[DFT (PBEsol)] SnSi5C6 (P31m): directionally averaged hole effective mass (harmonic mean) = 0.667 m_0, G_H = 161.8 GPa, E_Hill = 384.6 GPa, elastic modulus C11 = 447.9 GPa, elastic modulus C12 = 107.3 GPa
[SevenNet-0 (machine-learned potential)] AlMn2LuAs (I4mm): G_H = 24.52 GPa, E_Hill = 67.57 GPa, elastic modulus C11 = 110.0 GPa, elastic modulus C12 = 102.1 GPa, elastic modulus C13 = 67.29 GPa, elastic modulus C33 = 134.7 GPa
[DFT (PBE)] Ge2Sc2Te5 (Cm): cell volume per atom = 29.5 Å³ per atom
[DFT (PBEsol)] CoNi4Si10 (R-3m): density of states within about 0.4 eV of the Fermi energy = 0.238 states/eV per atom